DFT results

Formula & Symmetry & Method & Result \\
\hline
Rh$_{2}$PdIn$_{3}$ & P4/mmm, No. 123 & r2SCAN & average volume per atom 16.8 Å³/atom \\
VAuGa & P2$_{1}$/m, No. 11 & r2SCAN & theoretical band gap including spin-orbit coupling 0.00 eV \\